First-principles data

[r²SCAN+rVV10] Ag2InGaSe2Te2 [C2], Bi_Se, 1/8 substitution: net spin moment of the cell = 1 μB, largest spin moment on one atom = 0.254 μB
[rVV10] MoVTe4 [P-3m1], Sb_V, 1/6 substitution (remark: doubtful: the moment doesn't fit the electron count, so bands are partly filled on this k-mesh): net spin moment of the cell = 5.625 μB, largest spin moment on one atom = 1.380 μB
[r²SCAN+D4] In2Al4N5As [P3m1], V_In[0] (site 1 of 2), simulation box of 48 atoms (remark: doubtful: the moment doesn't fit the electron count, so bands are partly filled on this k-mesh): net spin moment of the cell = 1.25 μB, largest spin moment on one atom = 0.356 μB
[LDA] scheelite-type ScVO4 [I41/a], Nb substituting for Sc, 1 in 8: net spin moment of the cell = 1.999 μB, largest spin moment on one atom = 0.746 μB
[HSE03] Mg14CrGa [P-6m2], V_Mg[0] (next to 2 Ga and 10 Mg), simulation box of 32 atoms (remark: doubtful): net spin moment of the cell = 8.555 μB
[r2SCAN] KC2N2I [C2/m], B_C, 1/8 substitution: net spin moment of the cell = 1 μB, largest spin moment on one atom = 0.234 μB
[LDA] Al2B5N7 [Cm], V_B[0] (site 1 of 3), simulation box of 42 atoms: net spin moment of the cell = 1 μB, largest spin moment on one atom = 0.542 μB
[r2SCAN] NiAs-type BaO [P63/mmc], As substituting for O, 1 in 24: net spin moment of the cell = 1 μB
[SCAN] tetragonal SiS2, Ni_Si, 1/8 substitution: net spin moment of the cell = 2 μB, largest spin moment on one atom = 0.984 μB
[PBEsol] spinel GeCu2O4 [I41/amd], Si_Ge, 1/4 substitution (remark: doubtful: it relaxed to a cell whose proportions differ from the given one's by over 8%): net spin moment of the cell = 0.000 μB, largest spin moment on one atom = 0.566 μB
[GAM] Ba3MnN3 [P63/m], Sr substituting for Ba, 1 in 12 (remark: doubtful): net spin moment of the cell = 3.832 μB
[TM] Hf5SSe9 [P3m1], Cu_i[0], simulation box of 60 atoms (remark: doubtful): net spin moment of the cell = 0.068 μB, largest spin moment on one atom = 0.009 μB
[TM] 1T-PtS2 [P-3m1], Fe_Pt, 1/9 substitution (remark: doubtful: the moment doesn't fit the electron count, so bands are partly filled on this k-mesh): net spin moment of the cell = 1.382 μB, largest spin moment on one atom = 1.140 μB
[HSE06] α-RbN3 [I4/mcm], Sr substituting for Rb, 1 in 8 (remark: doubtful): net spin moment of the cell = 0.250 μB, largest spin moment on one atom = 0.009 μB
[PBEsol] Cd5Zn5S8Te2 [P1], Sb_Cd (site 5 of 5), 1/10 substitution (remark: doubtful: it relaxed to a cell whose proportions differ from the given one's by over 8%): net spin moment of the cell = 0.889 μB, largest spin moment on one atom = 0.227 μB
[r2SCAN] Tl2MnGeCl6 [R-3], Cl_i[0], simulation box of 30 atoms (remark: not the ground state): net spin moment of the cell = 14 μB, largest spin moment on one atom = 4.431 μB
[PBEsol] Mg3Zn4S2Se5 [R3m], V_Mg[0] (next to 1 S and 3 Se), simulation box of 42 atoms (remark: doubtful: the moment doesn't fit the electron count, so bands are partly filled on this k-mesh): net spin moment of the cell = 0.882 μB, largest spin moment on one atom = 0.111 μB
[rVV10] ZrCl2I2 [P2/c], Cu_i[0], simulation box of 30 atoms (remark: doubtful): net spin moment of the cell = 1 μB
[revTPSS] Cu2NiSnO4 [P2/m], Co_Cu (site 2 of 2), x_Co = 25%: net spin moment of the cell = 6 μB, largest spin moment on one atom = 1.920 μB
[r2SCAN] alpha-quartz SiO2 [P3221], Nb substituting for Si, 1 in 9: net spin moment of the cell = 1 μB
[optPBE-vdW] scheelite-type ZrSiO4, Br_O, 1/16 substitution: net spin moment of the cell = 1 μB, largest spin moment on one atom = 0.536 μB
[TASK] Cs2NaBiCl6 [Fm-3m], O_Cl, 1/18 substitution: net spin moment of the cell = 1.01 μB, largest spin moment on one atom = 0.361 μB
[rVV10] AgC4N3 [Ima2], As substituting for C (site 3 of 3), 1 in 32 (remark: doubtful: the cell isn't fully relaxed): net spin moment of the cell = 1 μB, largest spin moment on one atom = 0.274 μB
[r²SCAN+D3(BJ)] Rb2NaTlF6 [Fm-3m], neutral Tl vacancy, 40-atom cell (remark: doubtful: the cell's symmetry or starting geometry may have kept it from a lower structure): net spin moment of the cell = 3 μB, largest spin moment on one atom = 0.462 μB
[r2SCAN] AcCd2BiO6 [R3], Cl substituting for O (site 1 of 2), 1 in 18 (remark: doubtful: the moment doesn't fit the electron count, so bands are partly filled on this k-mesh): net spin moment of the cell = 0.875 μB, largest spin moment on one atom = 0.192 μB
[PBEsol] TeOSe [P21/m], P_Se, 1/8 substitution: net spin moment of the cell = 1 μB, largest spin moment on one atom = 0.686 μB
[BEEF-vdW] WMoS2Se2 [Pmm2], neutral Mo-on-Se antisite (next to 2 Mo and 1 W), 24-atom cell: net spin moment of the cell = 2.001 μB, largest spin moment on one atom = 1.675 μB
[r2SCAN] Li3LuBr6 [C2], V_Lu[0], simulation box of 50 atoms: net spin moment of the cell = 1 μB, largest spin moment on one atom = 0.205 μB
[PBEsol] CsLiI2 [Immm], neutral Cs vacancy, 32-atom cell (remark: doubtful): net spin moment of the cell = 0.086 μB, largest spin moment on one atom = 0.010 μB
[PBEsol] BeAcGeH [P3m1], V_H[0], simulation box of 36 atoms: net spin moment of the cell = 0.923 μB, largest spin moment on one atom = 0.052 μB
[TPSS] K6Fe2O5 [Cm], V_K[0] (4-fold site), simulation box of 26 atoms: net spin moment of the cell = 1 μB, largest spin moment on one atom = 3.316 μB
[PBEsol] ZnN6 [C2], P substituting for Zn, 12.5% P (remark: doubtful: the cell isn't fully relaxed): net spin moment of the cell = 1 μB, largest spin moment on one atom = 0.170 μB